At the DFT-PBEsol level, a Ru5Nb2Ta(1 0 0) slab [Pbam, orthorhombic] (13.5 Å thick film) shows a specific surface energy of 3.10 J/m2.